Simulation summary

| compound | symmetry | method | E_form [eV per atom] |
|---|---|---|---|
| hexagonal Sc2OS | P6_3/mmc, #194 | r²SCAN+rVV10 | -2.59 |
| cubic LiInSi | F-43m, #216 | DFT-r2SCAN | -0.21 |
| Ir2Al3 | Immm | DFT-r2SCAN | -0.89 |
| tetragonal Nb5VBi | P4/nmm, #129 | DFT-r2SCAN | 0.02 |
| orthorhombic Rh2Ir | Cmcm, #63 | DFT-r2SCAN | 0.00 |
| γ-bismuth triborate | P2_1/c, #14 | DFT-r2SCAN | -2.30 |
| monoclinic Cs2LiAsO3 | P2_1/m, #11 | DFT-HSE06 | -1.64 |
| tetragonal Pd5CuCd3 | I4mm, #107 | DFT-r2SCAN | -0.35 |
| PbBrF | Pnma | DFT-r2SCAN | -1.85 |
| orthorhombic ScCoAl2 | Cmcm, #63 | DFT-r2SCAN | -0.51 |
| Tl2CuO4 | I41/a | r²SCAN+U | -0.71 |
| monoclinic HfTeO5 | C2/c, #15 | DFT-r2SCAN | -2.19 |